DFT results

Q: What does OFR2 give for a neutral P-on-In antisite (PIn) (4-fold site) in Al₂In₂N₃P (#156) (32-atom cell, from the pure elements) (remark: doubtful: it includes the strain energy of another functional's geometry)?
A: The formation energy E_f is -1.61 eV.

Q: What does PBEsol give for a neutral Ru vacancy (8-fold site) in Ru3CoAl4 (P4/mmm) (32-atom cell, from the pure elements)?
A: The formation energy E_f is 1.36 eV.